DFT results

Pd₂Al₃ in P3̄m1, #164, D513 structure, in tension along [0001], other stresses relaxed / r²SCAN / d(Pd–Al) of the most stretched bond at tensile strain ε = 12.5%: 3.087 Å / d(Pd–Al) of the most stretched bond at tensile strain ε = 15%: 3.193 Å / d(Pd–Al) of the most stretched bond at tensile strain ε = 17.5%: 3.302 Å / d(Pd–Al) of the most stretched bond at tensile strain ε = 20%: 3.416 Å / d(Pd–Al) of the most stretched bond at tensile strain ε = 22.5%: 3.550 Å